Compound; Space group; System; Method; Remark; Result
MgAl2O4 spinel(100) surface; -; -; DFT-r2SCAN; -; "adsorption energy of H2O on a metal or metalloid ion -0.74 eV; adsorption energy of NH3 on a metal or metalloid ion -0.87 eV; adsorption energy of H2O on a metal or metalloid ion less that of NH3 0.13 eV"
α-Zn2V2O7; C2/c; (11-1) surface; DFT-r2SCAN; -; "adsorption energy of H2O on a metal or metalloid ion -1.03 eV; adsorption energy of NH3 on a metal or metalloid ion -1.45 eV; adsorption energy of H2O on a metal or metalloid ion less that of NH3 0.42 eV"
MnAs2O6; P-31m; (10-12) surface; r2SCAN+U; -; "adsorption energy of H2O on a metal or metalloid ion -0.91 eV; adsorption energy of CO on a metal or metalloid ion -0.50 eV; adsorption energy of CO on a metal or metalloid ion less that of H2O 0.41 eV"
NiAs2O4; P42/mbc; (110) surface; r2SCAN+U; -; "adsorption energy of H2O on a metal or metalloid ion -0.62 eV; adsorption energy of NH3 on a metal or metalloid ion -0.83 eV; adsorption energy of H2O on a metal or metalloid ion less that of NH3 0.21 eV"
alpha-SrUO4(01-12) surface; -; -; DFT-r2SCAN; with the H2O split; "adsorption energy of H2O on a metal or metalloid ion -0.97 eV; adsorption energy of H2O on a metal or metalloid ion less that of NH3 -0.35 eV"
alpha-TeO2(101) surface; -; -; DFT-r2SCAN; -; "adsorption energy of H2O on a metal or metalloid ion -0.73 eV; adsorption energy of NH3 on a metal or metalloid ion -0.76 eV; adsorption energy of H2O on a metal or metalloid ion less that of NH3 0.03 eV"
Sr3Fe2O5(001) surface; Immm; -; r2SCAN+U; with the H2O split; "adsorption energy of H2O on a metal or metalloid ion -1.27 eV; adsorption energy of CO on a metal or metalloid ion less that of H2O 0.96 eV"
LuWO4(010) surface; P2/c; -; r2SCAN+U; with the H2O split; "adsorption energy of H2O on a metal or metalloid ion -1.23 eV; adsorption energy of CO on a metal or metalloid ion less that of H2O 0.85 eV"